DFT results

DFT (r2SCAN) gives IrBH in P4/nmm a cell volume per atom of 12.4 A^3/atom.

DFT (r2SCAN) gives Cu3Al2 in I4/mmm a cell volume per atom of 12.5 A^3/atom.

DFT (r2SCAN) gives CsSiAsTe in P-43m a cell volume per atom of 51.5 A^3/atom.

DFT (r2SCAN) predicts that Pr2Y3Pt2Bi in I-42m has a cell volume per atom of 27.6 A^3/atom.

DFT (r2SCAN) gives Fe5Pt4 in I4/mmm a cell volume per atom of 13.8 A^3/atom.

DFT (r2SCAN) gives La4Ru11Rh4GeAs48 in R-3 a cell volume per atom of 18.6 A^3/atom.

DFT (r2SCAN) predicts that ThNiIrGa2 in P4/nmm has a cell volume per atom of 17.5 A^3/atom.

r2SCAN+rVV10 predicts that NaCu2GeSe4 in I-42m has a cell volume per atom of 22.7 A^3/atom.